formula  system  functional  remark  result
iron interstitial defect at the interface of SiO2 with silicon (110), abrupt model  1.59×10¹⁴ cm⁻²  HSE06 hybrid DFT  a nearly equal site gives another shift; an idealized interface; this method failed its lab check  impurity energy at the interface relative to the Si interior 0.11 eV; dopant-induced potential step at the SiO2/Si interface (positive when SiO2 bands rise relative to Si) 0.07 eV
Cr(110) bonded to SrMoO4(001)  -  r2SCAN+rVV10  this method failed a lab check: a work of adhesion's change between two substrates  W_sep 1.50 J/m2; work of adhesion (limited to the metal's work of cohesion) 1.50 J/m2; Young contact angle θ_Y 121 °